Simulation summary

r2SCAN+rVV10 gives N_C in Zr3C2 (R-3c) (x_N = 6.25%) a density of states within about 0.4 eV of the Fermi energy of 0.570 states/eV per atom.
LAK gives P_i^{0} in WP (P-6m2) (36-atom host supercell) a density of states within about 0.4 eV of the Fermi energy of 0.370 states/eV per atom.
r2SCAN predicts that V_Ag^{0} in L12 Ag3In (32-atom host supercell) (remark: doubtful) has a density of states within about 0.4 eV of the Fermi energy of 0.325 states/eV per atom.
rVV10 gives a neutral Se vacancy (site 2 of 4) in TaMoSe4 (Cm) (36-atom cell) a density of states within about 0.4 eV of the Fermi energy of 0.476 states/eV per atom.
PBE gives N_C (4-fold site) in WSiC2 (R3m) (on 1 of 14 sublattice sites) a density of states within about 0.4 eV of the Fermi energy of 0.404 states/eV per atom.
PBE gives Au_Ni in YNi2B2C (I4/mmm) (x_Au = 25%) a density of states within about 0.4 eV of the Fermi energy of 0.466 states/eV per atom.
rev-vdW-DF2 predicts that B2 CoAl (Pm-3m) (remark: doubtful) has a density of states within about 0.4 eV of the Fermi energy of 0.441 states/eV per atom.
PBE gives V_Rh^{0} (site 2 of 2) in Rh3IrO8 (C2/m) (24-atom host supercell) a density of states within about 0.4 eV of the Fermi energy of 0.680 states/eV per atom.